{"formula": "CsCl-type ScRu", "case": "(001)-plane biaxial strain: +1%", "xc": "DFT-LDA", "resistivity times mean free path, ρλ (in the basal plane) [10⁻¹⁶ Ω m²]": 6.261, "resistivity times mean free path, ρλ (along c) [10⁻¹⁶ Ω m²]": 6.107, "energy relative to the unstrained cell [meV/atom]": 2.618, "mean in-plane stress, positive in tension [GPa]": 2.826}
{"formula": "TiWPtCu", "sg": "P4mm", "xc": "GGA-PBEsol", "resistivity times mean free path, ρλ (in the basal plane) [10⁻¹⁶ Ω m²]": 8.636, "resistivity times mean free path, ρλ (along c) [10⁻¹⁶ Ω m²]": 16.72}
{"formula": "gamma-TiAl", "sg": "P4/mmm", "case": "+3% biaxial strain in the (001) plane", "xc": "DFT-LDA", "resistivity times mean free path, ρλ (in the basal plane) [10⁻¹⁶ Ω m²]": 7.908, "resistivity times mean free path, ρλ (along c) [10⁻¹⁶ Ω m²]": 11.18, "mean in-plane stress, positive in tension [GPa]": 4.214}
{"formula": "Rb", "sg": "Im-3m", "case": "+0.8% biaxial strain in the (111) plane", "xc": "GGA-PBE", "resistivity times mean free path, ρλ (in the basal plane) [10⁻¹⁶ Ω m²]": 25.01, "resistivity times mean free path, ρλ (along c) [10⁻¹⁶ Ω m²]": 25.14}
{"formula": "fcc Al", "case": "(001)-plane biaxial strain: +0.75%", "xc": "PBE+D4", "resistivity times mean free path, ρλ (in the basal plane) [10⁻¹⁶ Ω m²]": 4.942, "resistivity times mean free path, ρλ (along c) [10⁻¹⁶ Ω m²]": 5.119}
{"formula": "Lu", "sg": "P63/mmc", "case": "+2% uniaxial strain along [0001]", "xc": "r²SCAN", "resistivity times mean free path, ρλ (in the basal plane) [10⁻¹⁶ Ω m²]": 15.94, "resistivity times mean free path, ρλ (along c) [10⁻¹⁶ Ω m²]": 5.787, "energy relative to the unstrained cell [meV/atom]": 2.941, "uniaxial stress, positive in tension [GPa]": 1.604}
{"formula": "rock-salt TaC", "sg": "Fm3̄m", "case": "(001)-plane biaxial strain: -1.6%", "xc": "r²SCAN", "resistivity times mean free path, ρλ (in the basal plane) [10⁻¹⁶ Ω m²]": 6.783, "resistivity times mean free path, ρλ (along c) [10⁻¹⁶ Ω m²]": 6.976, "energy relative to the unstrained cell [meV/atom]": 14.46, "mean in-plane stress, positive in tension [GPa]": -13.96}
{"formula": "L12 TaCo3", "sg": "Pm-3m", "case": "-1% uniaxial strain along [001]", "xc": "r²SCAN", "resistivity times mean free path, ρλ (in the basal plane) [10⁻¹⁶ Ω m²]": 10.69, "resistivity times mean free path, ρλ (along c) [10⁻¹⁶ Ω m²]": 10.96, "energy relative to the unstrained cell [meV/atom]": 1.126, "uniaxial stress, positive in tension [GPa]": -3.042}
{"formula": "NiAs-type PtSn", "sg": "P63/mmc", "case": "-3.6% biaxial strain in the (0001) plane, other dimensions held", "xc": "GGA-PBEsol", "resistivity times mean free path, ρλ (in the basal plane) [10⁻¹⁶ Ω m²]": 8.417, "resistivity times mean free path, ρλ (along c) [10⁻¹⁶ Ω m²]": 15.18, "energy relative to the unstrained cell [meV/atom]": 59.06, "mean in-plane stress, positive in tension [GPa]": -14.41}
{"formula": "hcp Y", "sg": "P63/mmc", "case": "at 4.5 GPa", "xc": "r²SCAN", "resistivity times mean free path, ρλ (in the basal plane) [10⁻¹⁶ Ω m²]": 14.85, "resistivity times mean free path, ρλ (along c) [10⁻¹⁶ Ω m²]": 5.984}
{"formula": "NiRu", "sg": "P4/mmm", "xc": "GGA-PBEsol", "resistivity times mean free path, ρλ (in the basal plane) [10⁻¹⁶ Ω m²]": 4.288, "resistivity times mean free path, ρλ (along c) [10⁻¹⁶ Ω m²]": 4.430}
{"formula": "WTiC", "sg": "R3m", "xc": "GGA-PBEsol", "resistivity times mean free path, ρλ (in the basal plane) [10⁻¹⁶ Ω m²]": 13.46, "resistivity times mean free path, ρλ (along c) [10⁻¹⁶ Ω m²]": 12.67}
{"formula": "NbW2", "sg": "P-3m1", "xc": "GGA-PBEsol", "resistivity times mean free path, ρλ (in the basal plane) [10⁻¹⁶ Ω m²]": 7.842, "resistivity times mean free path, ρλ (along c) [10⁻¹⁶ Ω m²]": 8.029}
{"formula": "B1 NbC", "case": "under uniaxial strain of -0.75% in the [001] direction", "xc": "r²SCAN", "resistivity times mean free path, ρλ (in the basal plane) [10⁻¹⁶ Ω m²]": 7.182, "resistivity times mean free path, ρλ (along c) [10⁻¹⁶ Ω m²]": 7.065, "energy relative to the unstrained cell [meV/atom]": 1.245, "uniaxial stress, positive in tension [GPa]": -4.891}
{"formula": "Ni₃AgIn₂", "sg": "P6̄m2", "xc": "GGA-PBEsol", "resistivity times mean free path, ρλ (in the basal plane) [10⁻¹⁶ Ω m²]": 14.91, "resistivity times mean free path, ρλ (along c) [10⁻¹⁶ Ω m²]": 11.20, "Poisson's ratio (Hill average)": 0.327, "longitudinal speed of sound in a polycrystal [km/s]": 4.618, "transverse speed of sound in a polycrystal [km/s]": 2.340, "elastic Debye temperature [K]": 307.9}
{"formula": "2H-Ag", "case": "P = 3 GPa", "xc": "DFT-LDA", "resistivity times mean free path, ρλ (in the basal plane) [10⁻¹⁶ Ω m²]": 7.660, "resistivity times mean free path, ρλ (along c) [10⁻¹⁶ Ω m²]": 8.355}
{"formula": "fluorite-type NbH₂", "case": "under uniaxial strain of -2.4% in the [001] direction", "xc": "GGA-PBEsol", "resistivity times mean free path, ρλ (in the basal plane) [10⁻¹⁶ Ω m²]": 7.621, "resistivity times mean free path, ρλ (along c) [10⁻¹⁶ Ω m²]": 9.100, "energy relative to the unstrained cell [meV/atom]": 2.665, "uniaxial stress, positive in tension [GPa]": -4.618}
{"formula": "CuAl₃", "sg": "P4/mmm", "xc": "GGA-PBEsol", "resistivity times mean free path, ρλ (in the basal plane) [10⁻¹⁶ Ω m²]": 6.717, "resistivity times mean free path, ρλ (along c) [10⁻¹⁶ Ω m²]": 8.996}
{"formula": "α-Ti", "sg": "P63/mmc", "xc": "AM05", "resistivity times mean free path, ρλ (in the basal plane) [10⁻¹⁶ Ω m²]": 12.44, "resistivity times mean free path, ρλ (along c) [10⁻¹⁶ Ω m²]": 9.822}
{"formula": "Hf₂ZrC₂N", "sg": "P3̄m1", "xc": "GGA-PBEsol", "resistivity times mean free path, ρλ (in the basal plane) [10⁻¹⁶ Ω m²]": 13.23, "resistivity times mean free path, ρλ (along c) [10⁻¹⁶ Ω m²]": 24.99, "Poisson's ratio (Hill average)": 0.197, "longitudinal speed of sound in a polycrystal [km/s]": 6.785, "transverse speed of sound in a polycrystal [km/s]": 4.170, "elastic Debye temperature [K]": 595.8}
{"formula": "1T-LiTiS₂", "xc": "r²SCAN", "resistivity times mean free path, ρλ (in the basal plane) [10⁻¹⁶ Ω m²]": 10.45, "resistivity times mean free path, ρλ (along c) [10⁻¹⁶ Ω m²]": 78.92}
{"formula": "AlB2-type YB2", "sg": "P6/mmm", "xc": "GGA-PBE", "resistivity times mean free path, ρλ (in the basal plane) [10⁻¹⁶ Ω m²]": 10.49, "resistivity times mean free path, ρλ (along c) [10⁻¹⁶ Ω m²]": 14.41}
{"formula": "Mo", "sg": "Im3̄m", "case": "under uniaxial strain of +3% in the [111] direction", "xc": "GGA-PBEsol", "resistivity times mean free path, ρλ (in the basal plane) [10⁻¹⁶ Ω m²]": 5.988, "resistivity times mean free path, ρλ (along c) [10⁻¹⁶ Ω m²]": 5.875, "energy relative to the unstrained cell [meV/atom]": 11.09, "uniaxial stress, positive in tension [GPa]": 7.137}
{"formula": "α-NiS", "sg": "P6₃/mmc", "case": "P = 5 GPa", "xc": "GGA-PBEsol", "resistivity times mean free path, ρλ (in the basal plane) [10⁻¹⁶ Ω m²]": 14.32, "resistivity times mean free path, ρλ (along c) [10⁻¹⁶ Ω m²]": 6.954}